Simulation summary

When Hf4Cr in I4/m (at 6 GPa) is calculated with DFT (PBEsol), the density of states N(E) averaged over approximately E_F ± 0.2 eV is 1.222 states/eV per atom.

When Al2AsSb in P3m1 is calculated with TM, the formation energy is -0.18 eV atom⁻¹.

When Pd₄Si in Cmmm, orthorhombic is calculated with r2SCAN+SOC, the formation energy is -0.47 eV atom⁻¹.

When L12 Co₃Ti (+1.2% equibiaxial strain in (110)) is calculated with MEAM (force field) (remark: without LO-TO splitting), the highest Γ-point phonon frequency is 281 cm⁻¹.